Computed values

When a Hf–H defect pair (Hf_Al–H_i) in wurtzite aluminum nitride (net charge 0 e) is calculated with r2SCAN (remark: such values missed their lab check, which had only other elements), the Al 2p XPS binding energy shift from the pristine host (initial-state approximation, one atom 5.3 Å away from the defect center) is 0.24 eV.

When a Sr atom occupying a La lattice site in rhombohedral lanthanum aluminate (net charge -1 e) is calculated with r2SCAN (remark: such values missed their lab check, which had only other elements), the average change in aluminum 2p binding energy from its perfect-crystal value for 4 atoms 3.3 Å from the defect center (initial-state approximation) is -0.10 eV.